YPd2Si (space group #62), (111)-oriented surface by r²SCAN => work function 3.74 eV
Ni2P (space group #225) by r²SCAN => magnetic moment 0.00 μB per atom
NdCu2O4 (space group #15) by HSE (remark: 4f levels left out) => calculated least direct gap 1.86 eV
Cd2TeSe (space group P3m1) by r2SCAN+rVV10 => bulk modulus 47 GPa